First-principles data

Q: What does DFT-r2SCAN give for In incorporated on the Sb sublattice (In_Sb) in SrHfSb2Te2 (space group P4mm, tetragonal) (substituted fraction x = 1/8)?
A: The substitutional energy is 0.18 eV.

Task: estimate the DFT-PBE result for fluorite-type CoSi2.
Answer: DOS near E_F (about ±0.4 eV) 0.326 states/eV per atom

Task: estimate the DFT-PBE result for RuRh2Al3 (space group P-3m1).
Answer: formation energy from the elements -0.99 eV/atom

Q: What does DFT (LDA) give for the (11-20) surface of ZrMoN2 (space group P-6m2) (5.9 Å film)?
A: The DOS near E_F (about ±0.2 eV) is 0.668 states/eV per atom.